DFT results

amorphous InGaZnO4 quenched at 270 K/ps, O atom (neighbours Ga at 1.82 Å (which has 3 O), Ga at 1.84 Å (4 O), Zn at 1.99 Å (4 O); 3.02 Å from the defect) at an O vacancy (charge +1; the missing O was bonded to 1 In, 1 Ga and 1 Zn; nearest metals Zn at 1.7 Å, Ga at 2.1 Å, In at 2.5 Å, Ga at 3.2 Å and Ga at 3.5 Å) / HSE06 on r2SCAN geometries (remark: a learned potential made the glass; this form is never the stable one in HSE06) / net s spin on the atom (in its PAW sphere): 0.003 electrons / net p spin on the atom (in its PAW sphere): 0.054 electrons